First-principles data

Q: What does r2SCAN meta-GGA give for selenium on the sulfur site (SeS) in Sc₂BiS (R-3m) (1/7 substitution)?
A: The density of states within about 0.4 eV of the Fermi level is 0.480 states/eV per atom.

Q: What does GGA-PBEsol give for palladium on the indium site (PdIn) (6-fold site) in Pt₂In₃ (P-3m1) (1/18 substitution)?
A: The density of states within about 0.4 eV of the Fermi level is 0.297 states/eV per atom.

Q: What does optPBE-vdW give for gold on the zinc site (AuZn) in Ca₂MgZnBi₄ (C2) (1/4 substitution)?
A: The density of states within about 0.4 eV of the Fermi level is 0.234 states/eV per atom.

Q: What does r2SCAN meta-GGA give for a neutral Mg-on-Rh antisite in Mg4Rh2Ag3 (P-3m1) (36-atom cell)?
A: The density of states within about 0.4 eV of the Fermi level is 0.317 states/eV per atom.

Task: estimate the r2SCAN meta-GGA result for a neutral interstitial hydrogen atom (Hᵢ) in HfZr₃N₂ (Cmmm) (24-atom host supercell).
Answer: density of states within about 0.4 eV of the Fermi level 0.391 states/eV per atom

Q: What does r2SCAN+SOC give for Sn₃Ge₃Si₂ (Pm)?
A: The density of states within about 0.4 eV of the Fermi level is 0.043 states/eV per atom.

Q: What does GGA-PBEsol give for Ca₂PdCu₄Ge₃ (P-4m2)?
A: The density of states within about 0.4 eV of the Fermi level is 0.407 states/eV per atom.

Q: What does AM05 give for IrAu₈ (I4/mmm)?
A: The density of states within about 0.4 eV of the Fermi level is 0.576 states/eV per atom.

Q: What does vdW-DF3-opt2 give for tin on the germanium site (SnGe) (10-fold site) in LaGe₅ (Immm) (1/20 substitution)?
A: The density of states within about 0.4 eV of the Fermi level is 0.424 states/eV per atom.

Q: What does DFT-LDA give for Hf2Ti3Si4 (P21/c)?
A: The density of states within about 0.4 eV of the Fermi level is 0.612 states/eV per atom.

Task: estimate the DFT-LDA result for VNi₅As (P4/mmm).
Answer: density of states within about 0.4 eV of the Fermi level 0.958 states/eV per atom, spin polarisation near the Fermi level 5.72 % and largest spin moment on one atom 0.213 μB

Task: estimate the HSE06 hybrid DFT result for a neutral titanium monovacancy (VTi) (next to 4 Ni, 6 Si and 2 Ti) in HfTi₃Ni₃Si₅ (Pm) (24-atom host supercell).
Answer: density of states within about 0.4 eV of the Fermi level 0.425 states/eV per atom

Task: estimate the r2SCAN meta-GGA result for TiNb₅W₂Co₄ (I4/mmm).
Answer: density of states within about 0.4 eV of the Fermi level 0.686 states/eV per atom, spin polarisation near the Fermi level 41.89 %, largest spin moment on one atom 1.612 μB and energy of mixing from Ti3WCo2 and Nb3WCo2 in the P4/mmm structure -12.00 meV/atom

Q: What does DFT-LDA give for NiBi₂ (Pa-3)?
A: The density of states within about 0.4 eV of the Fermi level is 0.589 states/eV per atom.

Task: estimate the rVV10 result for a neutral interstitial boron atom (Bᵢ) in La₂Ir₃CuP₄ (P-4m2) (30-atom host supercell).
Answer: density of states within about 0.4 eV of the Fermi level 0.362 states/eV per atom

Q: What does HSE06 hybrid DFT give for CuTeSe (P2₁3)?
A: The density of states within about 0.4 eV of the Fermi level is 0.503 states/eV per atom.

Q: What does optB88-vdW give for a neutral ruthenium monovacancy (VRu) in LaRu₂GeN (Cmcm) (30-atom host supercell)?
A: The density of states within about 0.4 eV of the Fermi level is 0.560 states/eV per atom.

Task: estimate the r2SCAN meta-GGA result for a neutral Ge vacancy (site 1 of 4) in Ba3Ir4Ge16 (Fmmm) (46-atom cell).
Answer: density of states within about 0.4 eV of the Fermi level 0.388 states/eV per atom

Q: What does r2SCAN meta-GGA give for Li substituting for Mg (14-fold site) in BaMg6Sn2 (P4/mmm) (1 in 24)?
A: The density of states within about 0.4 eV of the Fermi level is 0.294 states/eV per atom.

Q: What does rSCAN give for Ru₈BeSn₁₅ (Imm2)?
A: The density of states within about 0.4 eV of the Fermi level is 0.595 states/eV per atom.

Task: estimate the HSE06 hybrid DFT result for CoAuIn₃ (P3m1) (remark: doubtful: the average over energy may be far from the value at the Fermi level itself, and can even change the other way).
Answer: density of states within about 0.4 eV of the Fermi level 0.277 states/eV per atom

Task: estimate the rVV10 result for a neutral tantalum antisite on the molybdenum site (Ta_Mo) in VMo₂TaS₈ (Imm2) (24-atom host supercell) (remark: doubtful: the cell isn't fully relaxed).
Answer: density of states within about 0.4 eV of the Fermi level 0.390 states/eV per atom, spin polarisation near the Fermi level -12.92 %, net spin moment of the cell 3.373 μB and largest spin moment on one atom 1.027 μB

Q: What does r2SCAN meta-GGA give for fluorite-type PtSn₂ (Fm-3m)?
A: The density of states within about 0.4 eV of the Fermi level is 0.325 states/eV per atom.

Q: What does HSE06 hybrid DFT give for TiIrGa₅ (P4/mmm)?
A: The density of states within about 0.4 eV of the Fermi level is 0.328 states/eV per atom.